First-principles data

Formula & Case & Method & Lattice thermal conductivity [W/mK] & Lattice contribution to thermal conductivity in the isotopically pure limit [W/mK] & Lattice thermal conductivity of a polycrystal with 100 nm grains [W/mK] & Thermal diffusivity of the lattice [mm²/s] & Volumetric heat capacity at constant volume [MJ/(m³ K)] & Mode-heat-capacity-weighted average anharmonic linewidth as a percentage of frequency \\
\hline
L21 Ru$_2$TiSi & temperature: 600 K & r²SCAN & 17 & 19 & 14 & 5.6 & 3.03 & 0.74 \\